Computed values

Compound & Symmetry & Functional & Result & expt. \\
\hline
ZrCoBC & P4/nmm & DFT-r2SCAN & crystallographic density D$_{x}$ 6.82 g/cc; energy above the lowest-energy combination of other phases 19 meV per atom; atomization energy per atom 6.67 eV per atom; electronic density of states at the Fermi level N(E$_{F}$) 0.23 per eV per atom & - \\
tetragonal Cu$_{4}$Ge & I4/m & DFT-r2SCAN & crystallographic density D$_{x}$ 8.92 g/cc; energy above the lowest-energy combination of other phases 20 meV per atom; atomization energy per atom 3.87 eV per atom; electronic density of states at the Fermi level N(E$_{F}$) 0.25 per eV per atom & - \\
U2Ge3Si3 & Pmmm & DFT-r2SCAN & crystallographic density D$_{x}$ 9.18 g/cc; energy above the lowest-energy combination of other phases 38 meV per atom; atomization energy per atom 4.85 eV per atom; electronic density of states at the Fermi level N(E$_{F}$) 0.60 per eV per atom & - \\
hexagonal DyRhBi & P-62m & DFT-r2SCAN & crystallographic density D$_{x}$ 11.90 g/cc; energy above the lowest-energy combination of other phases 20 meV per atom; electronic density of states at the Fermi level N(E$_{F}$) 0.50 per eV per atom & - \\
minrecordite (CaZn(CO$_{3}$)$_{2}$) & - & DFT-r2SCAN & crystallographic density D$_{x}$ 3.50 g/cc; energy above the lowest-energy combination of other phases 1 meV per atom; atomization energy per atom 5.59 eV per atom & density = 3.45 g/cm³ (minrecordite, given as specific gravity) \\
triclinic Ca$_{12}$Fe$_{4}$Al$_{4}$Zr$_{7}$GeSi$_{4}$O$_{48}$ & P1 & r2SCAN+U & crystallographic density D$_{x}$ 4.10 g/cc; energy above the lowest-energy combination of other phases 9 meV per atom & - \\
tetragonal Cs$_{3}$Cu$_{2}$Br$_{6}$ & I4/mmm & DFT-r2SCAN & crystallographic density D$_{x}$ 4.38 g/cc; energy above the lowest-energy combination of other phases 24 meV per atom; atomization energy per atom 2.92 eV per atom; electronic density of states at the Fermi level N(E$_{F}$) 0.13 per eV per atom & - \\
rock-salt HfN & - & DFT-r2SCAN & crystallographic density D$_{x}$ 13.82 g/cc; atomization energy per atom 7.52 eV per atom; electronic density of states at the Fermi level N(E$_{F}$) 0.297 per eV per atom & density = 13.9 g/cm³ (cubic), cohesive energy = 8.03 eV per atom (NaCl type) \\
trigonal Mg$_{2}$ZnO$_{3}$ & P-3m1 & r2SCAN+rVV10 & crystallographic density D$_{x}$ 4.79 g/cc; energy above the lowest-energy combination of other phases 26 meV per atom; atomization energy per atom 4.86 eV per atom & - \\
tetragonal Cu$_{2}$AuAsTe$_{4}$ & I-42m & r2SCAN+rVV10 & crystallographic density D$_{x}$ 6.92 g/cc; energy above the lowest-energy combination of other phases 61 meV per atom; atomization energy per atom 3.15 eV per atom; electronic density of states at the Fermi level N(E$_{F}$) 0.22 per eV per atom & - \\
triclinic Hf$_{7}$Ru(P$_{2}$O$_{7}$)$_{8}$ & P1 & DFT-r2SCAN & crystallographic density D$_{x}$ 3.99 g/cc; energy above the lowest-energy combination of other phases 6 meV per atom; atomization energy per atom 6.06 eV per atom & - \\
monoclinic GaAl(PO$_{4}$)$_{2}$ & C2 & DFT-r2SCAN & crystallographic density D$_{x}$ 2.80 g/cc; energy above the lowest-energy combination of other phases 8 meV per atom; atomization energy per atom 5.55 eV per atom & - \\